Calculated properties

Task: estimate the r2SCAN+rVV10 on rescaled rev-vdW-DF2 geometries result for inward diffusion of S at the Ta(110) surface (1.6 S atoms/nm², from its most stable site on the surface to that up to 2.15 Å deep) (remark: not checked against measurements; the saddle leads to a state with a displaced host atom).
Answer: overall electronic energy barrier (w/o ZPVE) 3.39 eV

Task: estimate the HSE06 result for an osmium-for-aluminum substitution in 2H-AlN (charge -2, spin 3/2, about C3v symmetry, nucleus: Al with 4 N at 1.83 to 1.92 Å, 3.09 Å from the atom with the most spin, mean of 6 alike) (remark: the isotropic part lacks core polarization).
Answer: ²⁷Al isotropic hyperfine coupling constant -1.98 MHz and axial part b of the aluminum-27 hyperfine interaction (A∥ = A_iso + 2b) 0.66 MHz

Q: What does r2SCAN give for the 36 In atoms in amorphous InGaZnO_x (In/Ga/Zn molar ratio 3/2/1) (defect-free, quenched sample 7) (remark: not checked against measurements; a learned potential made the glass)?
A: The initial-state In 1s core-electron binding energy (CEBE) relative to the mean of all In atoms, averaged across the 13 with bonds to 5 O is 0.17 eV and the initial-state In 1s core-electron binding energy (CEBE) relative to the mean of all In atoms, averaged across the 22 with bonds to 6 O is -0.11 eV.

Task: estimate the r2SCAN result for cleavage along a (100) plane doped with Pt at Mo sites in Mo (Im-3m) (2.52 Pt per nm² or 1 per 4 primitive cells of the plane, neutral cell, cut between atomic planes 1.58 Å apart) (remark: r2SCAN probably overstates the clean faces' magnetism).
Answer: unrelaxed E_sep (opening δ = 0.25 Å) 0.352 J/m^2, unrelaxed E_sep (opening δ = 0.45 Å) 0.970 J/m^2, unrelaxed E_sep (opening δ = 0.65 Å) 1.705 J/m^2, unrelaxed E_sep (opening δ = 0.9 Å) 2.632 J/m^2, unrelaxed E_sep (opening δ = 1.4 Å) 4.190 J/m^2 and unrelaxed E_sep (opening δ = 2.2 Å) 5.624 J/m^2

Task: estimate the r2SCAN+rVV10 result for a surface O atom (bonded to H and Si, and to Zn of the adsorbate; 0.1 Å above the adsorbate-free surface's top heavy atom) beside the adsorbed product of the step O-ZnCl* + H → O-Zn* + HCl (earlier: ZnCl2 binds at O-H and loses Cl as HCl) on α-cristobalite SiO2(101) surface with 4.9 single silanol groups per nm² (coverage 0.61 per nm²) (remark: the product may have lower forms).
Answer: bond length d(O-H) 0.96 Å, bond length d(O-Si) 1.66 Å and oxygen–zinc bond distance to the adsorbate 2.24 Å

Q: What does HSE06 give for a regular Hf atom (as a self-trapping site) near the interface of HfO2/SiO2 on Si(001) (0.7 Å into the amorphous SiO2 from interface 2, the first interface of SiO2 with HfO2, at a site bonded to 5 O, Fermi level at the VBM of Si) (remark: one site in one model; not checked against measurements)?
A: The E_f(q = 0) relative to the neutral as-built site is 0.00 eV.

Q: What does HSE06-D3(BJ)//r2SCAN+rVV10 give for the reaction H* + H* → H2(g) (recombinative desorption) at two bonded surface atoms (Ga-H and As-H) on biaxially strained GaAs(110) (+1.5% in plane, otherwise clean) (1.39 nm² cell) (remark: not checked against measurements)?
A: The ΔE to the non-interacting products (reaction energy) is 0.24 eV, the energy of reaction to the adsorbed products (desorption not included) is 0.13 eV and the desorption energy E_des (gaseous product) is 0.11 eV.

Task: estimate the r2SCAN result for Mo diffusion along the coincidence interface of Ru(0001) with Ta-terminated WC-type TaN(0001) (matched at 16:13 surface cells, rotated by 13.9°, TaN strained by 2.2% and 2.2%) (remark: this method missed its lab check; an idealized interface; metastable, as the host can rebuild around the defect).
Answer: E_segr vs the solute in its ground-state site in bulk Ru (<0 = bound) -0.12 eV

Task: estimate the PBEsol on HSE06 geometries result for a selenium-for-oxygen substitution in cubic In2O3 (charge +1, spin 1/2, about C1 symmetry, nucleus: In with 6 O at 2.11 to 2.27 Å, 4.48 Å from the atom with the most spin) (remark: this charge is never the stable one).
Answer: ¹¹⁵In nuclear quadrupole coupling constant 133 MHz and Voronoi atomic spin population ρ 0.008 electrons

Task: estimate the r2SCAN with a full core hole result for an O atom (of a hydroxyl; neighbours Ga at 1.92 Å (which has 5 O), Zn at 2.09 Å (4 O), Zn at 2.13 Å (4 O); H at 0.979 Å; 0.98 Å from the defect) at interstitial H (charge +1; as a hydroxyl; nearest metals Zn at 2.4 Å, Zn at 2.4 Å, Zn at 2.4 Å, Ga at 2.4 Å and In at 2.7 Å) in low-density amorphous structure of InGaZnO4 at 5.53 grams per cubic centimetre (1 eV broadening, energy scale calibrated to ZnO's measured peak) (remark: such values missed their lab check; a learned potential made the glass).
Answer: leading-edge position of the O K-edge XAS at σ_abs = 0.25 Mb 534.07 eV, center of gravity of the O K-edge absorption from 528 to 548 eV 539.32 eV, oxygen K-edge absorption peak energy (1st of 2 peaks) 537.1 eV and energy of the 2nd of 2 maxima in the oxygen K-edge X-ray absorption spectrum 539.2 eV

Q: What does r2SCAN on HSE06 geometries give for a vacancy–silver defect pair (V_Zn–Ag_Zn) in wurtzite ZnO (P63mc) (charge -2, spin 1/2, about Cs symmetry, nucleus: O with 2 Zn at 1.89 Å and 1 Ag at 1.97 Å, 1.97 Å from the atom with the most spin) (remark: in a test radical the isotropic part was over 25% off the all-electron value)?
A: The Fermi contact hyperfine coupling a_iso of ¹⁷O is -36.8 MHz and the anisotropic ¹⁷O hyperfine coupling constant b (A∥ = a + 2b) is -39.4 MHz.

Task: estimate the r2SCAN+rVV10//rev-vdW-DF2 result for the dissociation step *SiCl2(CH3)2 → *SiCl2CH3 + *CH3 on the (111) facet of Cu (remark: the same calculation in rev-vdW-DF2 missed its lab check).
Answer: intrinsic activation energy of the surface step, from the adsorbed reactant 2.53 eV and ETS relative to the gas-phase reactant 1.98 eV

Q: What does r2SCAN give for SrTiO3 in the cubic Pm-3m structure with 4.17% of the O atoms replaced by H (2.1×10²¹ cm⁻³) (periodic array of neutral dopants, at the undoped r2SCAN lattice, no spin-orbit coupling) (remark: not checked against measurements)?
A: The band velocity at EF normalised to the undoped value after correction for band folding by the dopant array is 0.80, the band-unfolding weight on the Fermi surface is 96 %, the H contribution to the band at the Fermi level is 0.0 % and the percentage contribution of the replaced atom to the undoped band at the Fermi level is 0.1 %.

Task: estimate the r2SCAN result for an O atom (bonded to 1 In, 1 Ga and 1 Zn; 3.48 Å from the defect) at an O vacancy holding one H (charge -1; as H on metal; the missing O was bonded to 3 In; nearest metals In at 1.9 Å, In at 2.2 Å, In at 2.2 Å, Zn at 3.5 Å and Zn at 3.5 Å) in amorphous InGaZnO_x (In/Ga/Zn molar ratio 3/1/2) (remark: not checked against measurements; a learned potential made the glass; it may ionize in a larger cell; metals trap two of the electrons, and in HSE06 such forms are almost never as stable as charge +1; includes a lasting rearrangement of the glass; without the cell's charged background, about 0.2 eV higher per unit of positive charge; with the core hole its sign may differ).
Answer: initial-state ΔBE(O 1s) vs. the O mean in the defect-free film -0.20 eV and initial-state O 1s core-level binding energy shift relative to the same atom in the defect-free structure 0.09 eV

Task: estimate the PBEsol ΔSCF on r2SCAN+rVV10 geometries result for a C atom (bonded to 3 H and N; one of 6 alike) of intact adsorbed Al(NMe2)3 on bare (0001) surface of α-Al2O3 (coverage 0.73 per nm²) (remark: its lab check passed, but had no case like this; partly dissociated, with a bond stretched by over 18%).
Answer: C 1s core ionization energy (relative to the vacuum level of the surface with no adsorbate, calibrated using one experimental peak) 290.58 eV

Task: estimate the rev-vdW-DF2//r2SCAN+rVV10 result for the reaction HBr(g) → Br(surface) + 1/2 H2(g) on initially bare ZrN(100), after adsorbing 2.4 Br per nm² (0.84 nm² cell) (remark: not checked against measurements).
Answer: coverage-averaged reaction energy, 0 → this coverage -2.29 eV